Calculated properties

CdGe<sub>2</sub>O<sub>7</sub>Sn (space group #5) by PBEsol -> volume per atom 13.0 Å^3/atom
α-cristobalite O<sub>2</sub>Si, neutral oxygen vacancy, in the silicon-rich limit, using a cell of 24 atoms by PBEsol -> E<sub>f</sub> 0.88 eV
wurtzite-derived GeMgN<sub>2</sub>, neutral interstitial germanium, relative to the pure elements, supercell of 32 atoms by r2SCAN+D3(BJ)-ATM (remark: doubtful: it includes the strain energy of another functional's geometry) -> E<sub>f</sub> 7.30 eV
rhombohedral BN, isolated sheet, 2L by TPSS -> hole eff. mass (directional harmonic avg.) 1.305 m₀
S<sub>4</sub>SnZr (space group #164), zirconium-site titanium, substituted fraction x = 1/4 by rVV10 -> energy of substitution 1.04 eV
Co<sub>6</sub>TaW (space group #187), cobalt-site nickel (site 2 of 2), doped with 16.7% nickel and biaxially strained by +0.75% in the (0001) plane by LDA -> average DOS within approximately ±0.4 eV of the Fermi level 0.849 states/eV per atom
TaNbAsP (space group Imm2), (010) surface, 5.1 Å film by PBEsol -> average nearest-neighbour interatomic distance 2.486 Å, film thickness t from the outermost nuclear positions 3.559 Å, minimum interatomic distance 2.431 Å
C<sub>2</sub>NbSiTa<sub>2</sub>(110) (space group #107), 4.4 Å thick by PBE -> vacuum work function 4.26 eV
Hf2Sn2S3Se5 (space group Pm) by revPBE (remark: doubtful: it includes the strain energy of another functional's geometry) -> heat of formation -0.82 eV/atom
SeTeZn<sub>2</sub> (space group #115) by PBE+D4 -> volume per atom 25.7 Å^3/atom
CN<sub>2</sub>Ti<sub>3</sub> (space group #139) by PBEsol -> heat of formation -1.64 eV/atom
C, isolated sheet by PBE (remark: doubtful) -> vacuum work function 4.23 eV
GeSiW (space group #107) by PBE (remark: doubtful: it includes the strain energy of another functional's geometry) -> heat of formation -0.07 eV/atom
Bi<sub>2</sub>O<sub>2</sub>Te(101) (space group #139), 7.6 Å thick by PBEsol -> CBM depth below vacuum 3.20 eV
Ti12BCSi4 (space group P-62m) by LAK -> average DOS within approximately ±0.4 eV of the Fermi level 0.493 states/eV per atom
matlockite (ClFPb), lead-site indium, doped with 12.5% indium and biaxially strained by -1.5% in the (001) plane by optB86b-vdW -> net spin magnetization integrated over the cell 0.999 μ_B, max. atomic spin moment m<sub>s</sub> 0.443 μ_B
Si<sub>2</sub>Sn(11-20) (space group #164), 4.1 Å thick hydrogen-passivated film by r2SCAN -> CBM depth below vacuum 3.02 eV
CoNiPd (space group #107) by EAM (force field) -> VRH shear modulus G 55.86 GPa, Hill-averaged Young's modulus 150.5 GPa, C<sub>11</sub> 256.7 GPa, C<sub>12</sub> 95.52 GPa, C<sub>13</sub> 145.9 GPa, C<sub>33</sub> 191.0 GPa
GeSi (space group #44), germanium-site nitrogen, -1% biaxial strain in the (001) plane ({100} in the parent tetragonal cell), 1/16 doping by PBE -> computed ε(lowest unoccupied) − ε(highest occupied) 0.000 eV
SSeSn (space group #8), selenium-site antimony (site 4 of 4), substituted fraction x = 1/8 by PBE+D3(BJ) -> computed ε(lowest unoccupied) − ε(highest occupied) 0.000 eV
ilmenite-type MnNiO<sub>3</sub>(0001) (space group #148), 9.1 Å thick by PBE (remark: not the ground state; doubtful) -> max. atomic spin moment m<sub>s</sub> 2.495 μ_B
S<sub>2</sub>Sn(110) (space group #122), 8.7 Å thick by rVV10 -> CBM depth below vacuum 5.16 eV; vs experiment: S2Sn (P-3m1): electron affinity 4.2 eV
rock-salt LuS(001) (space group #225), 8.0 Å thick by r2SCAN+D3(BJ)+SOC -> vacuum work function 2.33 eV
AlInO<sub>6</sub>Sc<sub>2</sub> (space group #146) by PBEsol -> lattice parameter a 5.236 Å, c-axis lattice parameter 13.98 Å